DFT results

Pb3Sn [Pm-3m, No. 221] by DFT (PBEsol) => bulk modulus 50 GPa
W4C3 [Cmmm, No. 65] by PET-MAD-S 1.6 (machine-learned potential) => bulk modulus 354 GPa
VZnO3 [Cmcm, No. 63] by HSE06 hybrid DFT => bulk modulus 132 GPa
ZnBaOSe [P3m1, No. 156] by DFT (PBEsol) => bulk modulus 58 GPa
GaAlS3 [Cc] by r2SCAN meta-GGA => bulk modulus 37 GPa
Zn3NbTi2 [P4/mmm, No. 123] by DFT (PBEsol) => bulk modulus 135 GPa
ZnHgSe2 [I-42d, No. 122] by Stillinger-Weber (force field) => bulk modulus 58 GPa
Bi2S2Se [Immm, No. 71] by PET-OMat-S+D3(BJ) (machine-learned potential) => bulk modulus 36 GPa
HfMoNi6 [P-6m2] by PET-OMat-S (machine-learned potential) => bulk modulus 204 GPa
Mo9TiTa2 [Immm, No. 71] by EAM (force field) => bulk modulus 233 GPa
Cu3InSnSe2 [R-3m] by DFT (PBEsol) => bulk modulus 55 GPa
NbTa2CN2 [Cm, No. 8] by SevenNet-l3i5 (machine-learned potential) => bulk modulus 340 GPa
BiZnTa [I4/mmm, No. 139] by DFT (PBEsol) => bulk modulus 89 GPa
SnCuLiMgS4 [I-4, No. 82] by MACE-MPA-0 (machine-learned potential) => bulk modulus 47 GPa
Na2SrBiF [P4/mmm] by DFT (PBEsol) => bulk modulus 34 GPa
TlRu2Sc3 [P4/mmm, No. 123] by SG4 => bulk modulus 113 GPa
Zn2Eu3Ba [P4mm, No. 99] by PET-OMat-S (machine-learned potential) => bulk modulus 19 GPa
Sn3Ge2 [Imm2, No. 44] by PET-OMat-S (machine-learned potential) => bulk modulus 41 GPa
ScZrF6 [Fm-3m] by HSE06 hybrid DFT => bulk modulus 93 GPa
Zr6AlGa2C3 [C2/m] by DFT (PBEsol) => bulk modulus 131 GPa
InBiF6 [R-3, No. 148] by r2SCAN meta-GGA => bulk modulus 11 GPa
AgCu8 [I4/mmm, No. 139] by GFN1-xTB (tight binding) => bulk modulus 80 GPa
Pt6TiSi4 [P-6m2, No. 187] by DFT (PBEsol) => bulk modulus 223 GPa
dinickel phosphide [Fm-3m, No. 225] by DFT (PBEsol) => bulk modulus 205 GPa
CdZn6Se7 [R3m] by r2SCAN meta-GGA => bulk modulus 63 GPa
Bi3Sc6TeSe2 [C2/m, No. 12] by SevenNet-0 (machine-learned potential) => bulk modulus 73 GPa
BiLi2K [Pmmn, No. 59] by PBEsol+SOC => bulk modulus 15 GPa
beta-CsSiH3 by r2SCAN meta-GGA => bulk modulus 11 GPa
MgZrRuAu [P4mm] by DFT (PBEsol) => bulk modulus 126 GPa
Zn4HfZr [F-43m, No. 216] by MACE-MPA-0 (machine-learned potential) => bulk modulus 101 GPa
Mg2ZnAsClI2 [Pm] by DFT (PBEsol) => bulk modulus 19 GPa
Mg4Ra2Se5S [C2, No. 5] by DFT (PBEsol) => bulk modulus 49 GPa